First-principles data

Compound  Symmetry  Functional  Remark  me* [mₑ]
Al2Se2Te  I41md  DFT (LDA)  doubtful  0.19
ordered CsO₄I₀.₅Br₀.₅  I4̄m2  SG4  -  0.84
ordered LiMg₀.₅Zn₀.₅Sb  P4̄m2  SOGGA  doubtful  0.32
ordered Mg₀.₅Hg₀.₅S  P4̄m2  DFT-r2SCAN  -  0.18
potassium azide  R3̄m  SCAN+rVV10  -  1.00
Cl₂O₂Pb₂Sr  C2/m  DFT (LDA)  -  0.54
ordered In₀.₅Ga₀.₅S  Pmn2₁  DFT-PBEsol  -  0.27
MgLa2HfO6  R3  DFT-r2SCAN  doubtful  2.55